Simulation summary

* La3In5O12 (space group Ia-3d): HSE06 hybrid DFT theoretical minimum direct energy gap 3.71 eV, theoretical band gap including spin-orbit coupling 3.70 eV, theoretical density 6.61 g/cc, formation energy with respect to competing phases 27 meV atom⁻¹
* (101)-oriented praseodymium monosilicide surface (space group Pnma): r2SCAN meta-GGA surface energy γ 1.2 J/m²